Calculated properties

1. CuGa2(SeO3)4 (P21/c): r²SCAN+rVV10 in-plane electron effective mass 50 m0, density-of-states mass of conduction electrons 9.4 m0, 300 K effective density of conduction-band states N_C 7.2e+20 cm⁻³, ΔE to next CB (same spin) 0.15 eV, in-plane hole mass 36 m0, m*_DOS,h 14 m0
2. MgUCl6 (C2/m, #12): r²SCAN+rVV10 in-plane electron effective mass 9.8 m0, density-of-states mass of conduction electrons 11 m0, 300 K effective density of conduction-band states N_C 9.8e+20 cm⁻³, ΔE to next CB (same spin) 0.00 eV, exchange splitting between the conduction band minima of the two spin channels 0.82 eV, m_h* 16 m0